Computed values

At the r2SCAN+rVV10 level, a free-standing (101) film of 6 cation layers cut from tetragonal (P42/nmc) ZrO2 (indexed on a 3.6 × 3.6 × 5.2 Å cell, bare, doped with 2 Nd for Zr and 1 O vacancy per 45 Å² cell, dopants in the outermost cation layer) (remark: this method missed its lab check; the doped film is only metastable with the dopants in the middle; includes a rearrangement of a face with the dopants in the middle) shows a segregation energy from the film center, negative if favorable of -0.854 eV per Nd.